DFT results

Task: estimate the r2SCAN molecular dynamics result for the recoil ejection of SiCl3 from the surface of (111)-oriented Si slab with one Si-H bond per top atom, to which 5.2 HCl per nm² is then added (individual trajectory after a 6.102 eV surface-normal kick toward the vacuum on SiCl₃ as a whole, linked to the slab by 1 Si–Si bond, its Si located 1.72 Å below the uppermost atom, 1.15 nm² cell at 0 K).
Answer: restoring force on the SiCl₃ group at t = 18.39 fs 1.37 eV/Å, restoring force on the SiCl₃ group at t = 35.99 fs 1.75 eV/Å, restoring force on the SiCl₃ group at t = 55.79 fs 1.91 eV/Å, restoring force on the SiCl₃ group at t = 77.79 fs 1.96 eV/Å, restoring force on the SiCl₃ group at t = 104.19 fs 1.91 eV/Å and restoring force on the SiCl₃ group at t = 137.19 fs 1.81 eV/Å

Task: estimate the r2SCAN+rVV10 result for the reaction C3H9OSi* + H2O → C3H10OSi + OH* at a full inhibitor layer of chlorotrimethylsilane (bound by SiMe3Cl + H* → SiC3H9* + HCl; 2.5 per nm²) on amorphous HfO2 with 6.7 OH per nm² (1.19 nm² cell) (remark: this method missed its lab check on layers' densities and losses; one patch of a glass that a learned potential made).
Answer: barrier height measured from the adsorbed state 1.08 eV, transition-state energy referenced to the reactants at infinite separation 0.07 eV, reaction energy from the separated reactants to the adsorbed products -0.19 eV, reaction energy between isolated reactants and isolated products 0.47 eV and desorption energy of the gaseous by-product 0.65 eV

Task: estimate the rev-vdW-DF2 result for EtCp adsorbed on Ir(211).
Answer: sum of net atomic Bader charges over the adsorbate -0.12 e, ΔΦ upon adsorption (1 adsorbate per 1.09 nm²) -0.92 eV and top harmonic vibrational frequency of the adsorbed species 3094 1/cm

Task: estimate the HSE06-D3//r2SCAN+rVV10 result for Mo(C₆H₆)₂(ads) on a-SiO₂, OH site density 4.1 /nm² (adsorbed without dissociation, 0.69/nm²) (remark: the same calculation in r2SCAN+rVV10 missed its lab check; one small patch, and a learned potential made the glass; the surface is metastable, as it has a lower form).
Answer: ΔE_ads (negative means binding) -1.13 eV

Q: What does B3LYP-D4/C-PCM with no outer waters give for the aqueous species BiCl(H₂O)₇²⁺ (trigonal dodecahedral, S = 0)?
A: The r(O–H) for the most positive H is 0.972 Å, the E_ZPE is 441.7 kJ mol⁻¹ and the CN_Bi is 8.

Q: What does r2SCAN+rVV10 give for the etch step (*N)SiF3 + H(g) → *NH + SiF3(g) (H• breaking the last Si-N back bond, from the N side; once the site has reacted with 2 HF) on a-Si₃N₄ (4.3 F nm⁻², 4.3 NH nm⁻²) (at a site with one Si that starts bonded to F at 1.57, F at 1.58, F at 1.58 and N at 1.67 Å, whose 1.67 Å bond breaks, 1.16 nm² cell) (remark: not checked against measurements; its edge-sharing tetrahedra may be unusually reactive; one patch of a glass that a learned potential made; one site of one small amorphous model; the surface is metastable, as it has a lower form)?
A: The ΔE_rxn with reactants and products at infinite separation is 0.56 eV, the reaction energy before product desorption (relative to isolated reactants) is -0.24 eV and the desorption energy of the gas-phase product is 0.81 eV.

Q: What does PBE0-D3(BJ) give for gaseous [Ge(OiPr)2]2?
A: The permanent dipole moment is 0.00 D, the HOMO eigenvalue is -6.40 eV, the computed E_gap (HOMO-LUMO) is 5.84 eV, the vibrational zero-point energy is 1035.2 kJ mol⁻¹, the molar entropy under standard conditions of pressure, 298 K is 699 J/(mol K) and the calculated harmonic wavenumber of the strongest IR absorption band is 581 1/cm.

Q: What does r²SCAN give for an O atom (neighbours Ga at 1.86 Å (which has 4 O), Zn at 2.00 Å (5 O), Zn at 2.09 Å (4 O), In at 2.11 Å (5 O); 3.54 Å from the defect) at interstitial H (charge -1; as H on metal; nearest metals Zn at 1.8 Å, In at 1.9 Å, Zn at 2.5 Å, In at 3.4 Å and Zn at 3.5 Å) in amorphous InGaZnO₄ generated with a cooling rate of 3 K/ps (remark: such values missed their lab check; a learned potential made the glass; usually not the lowest form at this charge; includes a lasting rearrangement of the glass)?
A: The ¹⁷O C_Q is -2.30 MHz and the EFG asymmetry parameter η is 0.65.